First-principles data

[DFT-PBEsol] La2Pd2GeAs (P-6m2), at 1 gigapascals: lowest optical phonon at the zone centre (negative if imaginary) = 11.32 cm⁻¹
[rev-vdW-DF2] Cr3Co4Zn (R-3m): density of states within about 0.2 eV of the Fermi level = 0.955 states/eV per atom, spin polarisation near the Fermi level = 91.36 %, largest spin moment on one atom = 1.429 μB
[MS-PBEl] Nb2Pt (I4/mcm), -1.6% (001) biaxial strain: density of states within about 0.2 eV of the Fermi level = 0.863 states/eV per atom, energy relative to the unstrained cell = 13.99 meV/atom, mean in-plane stress, positive in tension = -7.756 GPa
[DSH] Al2PBi (I-42d), under uniaxial strain of +3% in the [001] direction: calculated band gap = 1.6 eV
[DFT-PBEsol] CuAl7 (P4/mmm), in the unit cell of AgAl7 (remark: doubtful): density of states within about 0.2 eV of the Fermi level = 0.376 states/eV per atom
[DFT (r2SCAN)] La2RuCu3 (R-3m): phonon-limited resistivity at 300 K = 104 μΩ cm
[PET-OMAD-S (machine-learned potential)] CdCu4 (I4/m): bulk modulus = 132 GPa
[PBEsol+SOC] rhombohedral LaFeO3 (R-3c): density of states within about 0.4 eV of the Fermi level = 0.588 states/eV per atom, largest spin moment on one atom = 3.165 μB, largest orbital moment on one atom, in size = 0.062 μB; vs experimental value: LaFeO3 (Pnma): ordered moment = 4.6 μB (for Fe)